Calculated properties

| Compound | Space group | System | Functional | Remark | Result |
|---|---|---|---|---|---|
| N vacancy with added O near the HfO<sub>2</sub>/GaN(0001) interface | - | 1.5 Å from the HfO<sub>2</sub>/Ga-face GaN(0001) interface (interface 1), on the GaN side | TASK | one site in one model; a metastable level in HSE06; its depth differs with its charge; the same calculation in HSE06 missed its lab check | 0/-1 CTL relative to the GaN VBM 2.51 eV |
| P21/c monoclinic ZrO<sub>2</sub> with cation-site Sc (3.12%) and anion-site H (1.56%) | - | cell and ions relaxed to zero stress, single Zr<sub>31</sub>ScO<sub>63</sub>H SQS cell | DFT (PBEsol) | not checked against measurements | relative energy with respect to the ferroelectric Pca2_1 phase -54.3 meV per formula unit |
| monoclinic Ga<sub>2</sub>O<sub>3</sub> | - | Zn at the Ga position complexed with N at the O position (ZnGa–NO), defect charge +3, Ga site with CN = 4 and O site with CN = 3, C1 (pseudo-Cs) symmetry | HSE06 at r2SCAN's lattice | - | average N–O bond length over 2 bonds to the defect N 1.357 Å |
| α-cristobalite SiO2(101) with 4.9 F per nm² | - | F atom (in CF2; bonded to C; one of 2 alike) of reacted CF2 (turned into CF3 (with F from the slab, on Si)), coverage 0.61 per nm² | r2SCAN on r2SCAN+rVV10 geometries | other products may be lower | F Bader charge (ground state) -0.66 e; final-state Bader charge of F, including the core-hole charge 0.07 e; gain in QTAIM electron population of the adsorbate due to the core hole (exaggerates the charge transfer) 0.22 |
| monoclinic ZrO2 | P21/c | Sr on Zr's site next to Ta on Zr's site, charge 0, spin 1/2, about C1 symmetry, nucleus: Zr with 7 O at 2.04 to 2.24 Å, 3.13 Å from the atom with the most spin | hybrid DFT (HSE06) | this charge is never the stable one; the isotropic part is numerically unsure by about 3 MHz; the isotropic part lacks core polarization | isotropic ⁹¹Zr HFCC 4.33 MHz |
| zinc-blende InP | F-43m | Mn on In's site, charge -1, spin 5/2, about Td symmetry, nucleus: P with 4 In at 2.55 to 2.57 Å, 4.89 Å from the atom with the most spin, mean of 12 alike | hybrid DFT (HSE06) | the isotropic part lacks core polarization | ³¹P A-tensor principal component of least magnitude 0.24 MHz; median-magnitude eigenvalue of A(³¹P) 0.32 MHz; largest-magnitude principal value of the ³¹P hyperfine tensor 1.03 MHz |
| H<sub>3</sub>O⁺-mediated In–P bond hydrolysis in In(OH)<sub>2</sub>(H<sub>2</sub>O)–PH<sub>2</sub> (InP cluster model) in aqueous solution | - | +1 explicit H2O, [etchant] = 1 M, hydrolytic route | DLPNO-CCSD(T)/CBS//B3LYP-D4 plus ωB97M-V/SMD solvation | this method missed its lab check; the change with temperature is unreliable; the metal has fewer neighbors than in many solids, so may react far more easily than its film; the metal may hold too few waters; with so few waters the barrier may be far off; ωB97M-V's barriers on metals are below measured ones | base-10 logarithm of the per-bond Eyring rate in s⁻¹ at 80 °C and an etchant concentration of 1 mol L⁻¹ -3.9; base-10 logarithm of the per-bond Eyring rate in s⁻¹ at 160 °C and an etchant concentration of 1 mol L⁻¹ -1.3 |
| monoclinic HfO<sub>2</sub> | - | native O interstitial complexed with Zr at the Hf position (O<sub>i</sub>–Zr<sub>Hf</sub>), charge -1, spin 1/2, about C1 symmetry, nucleus: O with 1 O at 2.03 Å and 3 Hf at 2.08 to 2.20 Å, 2.03 Å from the atom with the most spin | r2SCAN on HSE06 geometries | this charge is never the stable one; in a test radical the isotropic part was over 25% off the all-electron value | Fermi contact hyperfine coupling a<sub>iso</sub> of ¹⁷O -70.8 MHz; A<sub>dip</sub>(¹⁷O) (A∥ = A<sub>iso</sub> + 2A_dip) -64.3 MHz |
| Si dangling bond (O_3≡Si•) near the interface of nitrided SiO<sub>2</sub> on Si-strained Si<sub>0.75</sub>Ge<sub>0.25</sub>(110) | - | 6.1 Å into the amorphous SiO2 from interface 1, total charge 0, reaction: Si• + H2O → Si-OH + H | LC-ωPBE | one path at one site in one model; the bonds that change differ from those named; only one step of a longer route, starting from an intermediate; the products have a lower arrangement; not checked against measurements | backward barrier 1.16 eV |
| argutite (GeO<sub>2</sub>) | - | Si at the Ge position complexed with Ga at the Ge position (SiGe–GaGe), charge 0, spin 1/2, about Cs symmetry, nucleus: Ge with 6 O at 1.87 to 1.92 Å, 4.27 Å from the atom with the most spin, mean of 2 alike | DD-PBE0 on HSE06 geometries | - | ⁷³Ge NQCC (eQV_zz/h) 17.8 MHz; N↑ − N↓ in the atom's Voronoi cell 0.000 electrons |
| splitting of MoO<sub>2</sub>(CH<sub>3</sub>)I* into co-products MoO<sub>2</sub>I* and CH<sub>3</sub>* on the (111) face of molybdenum | - | - | r2SCAN+rVV10//rev-vdW-DF2 | this method puts whole depositions too far uphill; a pose with a barely broken bond is lower | reaction energy with each species adsorbed separately -0.34 eV |
| In-Ga-Zn oxide (amorphous, 1:4:1 metal atomic ratio) | - | In atom (neighbours O at 2.05, 2.06, 2.06, 2.27 and 2.57 Å; H at 2.20 Å; nearest metal Ga at 3.18 Å; 2.2 Å from the defect) at an O vacancy holding one H (charge 0; as H on metal; the missing O was bonded to 1 In and 2 Ga; nearest metals Ga at 1.7 Å, Ga at 1.9 Å, In at 2.4 Å, Ga at 3.4 Å and Zn at 3.5 Å) | DFT (r2SCAN) | not checked against measurements; a learned potential made the glass; it may ionize in a larger cell; this method's Ga and In couplings were 30 to 70% too small in two measured radicals; the isotropic part lacks core polarization; this form is never the stable one in HSE06 | ¹¹⁵In isotropic hyperfine coupling constant 278 MHz; ¹¹⁵In HFCC (smallest-magnitude principal component) 267 MHz; ¹¹⁵In A-tensor principal value (middle by absolute value) 267 MHz; largest-magnitude eigenvalue of the In-115 hyperfine matrix 301 MHz |
| cyclo[CH(O)CHCHCHCHCH] adsorbed on W(110) | - | - | r2SCAN+rVV10//rev-vdW-DF2 | the same calculation in rev-vdW-DF2 missed its lab check | ΔE<sub>f</sub> (vs. H<sub>2</sub>O(g), CH<sub>4</sub>(g), H<sub>2</sub>(g)) 4.29 eV |
| the aqueous cleavage of the Si-N bond of Si(OH)3-NHSiH3 (a cluster model of silicon nitride) by OH⁻ | - | no further explicit waters, etchant at 1 mol/L, associative path | ωB97M-V/SMD//B3LYP-D4 | this method missed its lab check; with so few waters the separated reactants lie too high, so the etchant seems too reactive | electronic complexation energy (reactant complex minus separated reactants) -83.3 kJ/mol; TS1 electronic energy relative to the free reactants (Si-O bond forms) -33.1 kJ/mol; electronic energy of the adduct intermediate relative to the separated reactants -85.8 kJ/mol; E<sub>elec</sub>(TS2, Si–N breaking and H transfer) − E<sub>elec</sub>(separated reactants) -19.6 kJ/mol; electronic energy of the post-reactive complex measured from the reactants at infinite separation -102.2 kJ/mol |
| gas-phase reaction Pd(PF3)4 → Pd(PF3)3 + PF3 | - | - | a collision-limit estimate on PBE0-D3(BJ) | not checked against measurements; at the collision or kT/h limit | log₁₀ of the upper-bound high-pressure-limit rate coefficient in s⁻¹ at 400 °C 13.1 |
| (0001) face of beta-Si<sub>3</sub>N<sub>4</sub> bearing 6.0 fluorine atoms and 6.0 NH groups per square nanometer | - | etch step (*N)2SiF2 + CHF3(g) → (*N)SiF3 + *N(CHF2) (CHF3 breaking the Si-N back bond; once the site has reacted with 1 HF; the site also has a dative bond to *NH2), lateral cell size: 1.50 nm² | transition-state theory on r2SCAN+rVV10 | this method missed its lab check on barriers | log10 of the rate of passage through the TS in s⁻¹ per free site from the gas-phase reactant at 1 Torr and 25 °C -38.9; log10 of the rate of passage through the TS in s⁻¹ per free site from the gas-phase reactant at 1 Torr and 250 °C -21.8; log10 of the rate of passage through the TS in s⁻¹ per free site from the gas-phase reactant at 1 Torr and 600 °C -12.4; log10 of the forward rate constant (s⁻¹) at 25 °C, starting from the adsorbed reactant -32.8; log10 of the forward rate constant (s⁻¹) at 250 °C, starting from the adsorbed reactant -13.8; log10 of the forward rate constant (s⁻¹) at 600 °C, starting from the adsorbed reactant -3.7 |